r²SCAN+SOC gives KInS [P21/m] (+3% biaxial strain in the (001) plane) an atomic volume of 31.7 Å^3/atom.
r²SCAN predicts that ordered Sc0.5In0.5N [Pmmn] has a lattice constant a of 3.260 angstrom, a b-axis lattice constant of 4.596 angstrom, a c-axis lattice parameter of 6.448 angstrom, a density of 6.454 g/cm3, a ⟨dNN⟩ of 2.258 angstrom and a d_min(N–first shell) of 2.226 angstrom.
GGA-PBEsol predicts that Ga2AlNP2 [Imm2] has a calculated E_gap of 0.36 eV.
r²SCAN gives Cu2In [P4/nmm] a density of 8.641 g/cm3, a ⟨dNN⟩ of 2.573 angstrom, a lattice constant a of 3.802 angstrom, a c-axis lattice parameter of 6.433 angstrom and an average of the 9 shortest interatomic distances from the In site of 2.768 angstrom.
r²SCAN+D3(BJ)-ATM gives NaAlPoTe [Ima2] a ΔEf of -0.70 eV per atom.
rSCAN gives TiSiO4 [I-4] (remark: doubtful) a directional harmonic mean hole mass ⟨1/mh*⟩⁻¹ of 1.642 m_e.
r²SCAN predicts that Rb2SeF6 [Fm-3m] has a calculated smallest direct gap of 4.760 eV.
LDA gives NbMoN [P4/nmm] (-2% (001) biaxial strain) an atomic volume of 11.8 Å^3/atom.
r²SCAN gives Ti4MoWC4 [Pm] (-1.5% biaxial strain in the (001) plane) a lowest optical phonon frequency at Γ (imaginary shown as negative) of 133.2 cm⁻¹.
vdW-DF3-opt2 gives 4H-ZnS [P63mc] (uniaxial strain ε = +1.2% along [11-20]) a strain energy per atom of 0.577 meV per atom and a longitudinal stress in uniaxial tension (+) or compression (−) of 1.058 GPa.
EAM (force field) predicts that TaPt [P4/nmm] (remark: doubtful: it relaxed to a cell whose proportions differ from the given one's by over 8%; without LO-TO splitting) has a maximum zone-center phonon frequency (no LO-TO splitting) of 144 cm⁻¹.
mBEEF gives Ga2AlN3 [I-4m2] (-2.25% biaxial strain in the (110) plane, other dimensions held) a strain energy per atom of 19.93 meV per atom and a ⟨σ∥⟩ (tension positive) of -12.14 GPa.